First-principles data

| compound | symmetry | functional | theoretical energy gap [eV] |
|---|---|---|---|
| Ca-Ni-Zn compound Ca₄NiZn₃ | Pmm2 | r²SCAN | 0.00 |
| TlNpS₂Cl | P2₁/m | HSE06 | 2.17 |
| Zr-Cu-Al compound ZrCuAl₂ | P4/mmm | r²SCAN | 0.00 |
| calcium scandium molybdenum oxide (CaScMo₂O₈) | I4̄ | HSE06 | 1.81 |
| CdGa₂Po₄ | I4̄ | HSE06 | 0.73 |
| rubidium manganese uranium sulfide (Rb₂Mn₂US₆) | C2/m | HSE06 | 0.06 |
| Ca-Ir-In compound Ca₄IrIn | C2/c | r²SCAN | 0.00 |
| nickel palladium copper antimonide (NiPdCuSb) | F4̄3m | HSE06 | 0.00 |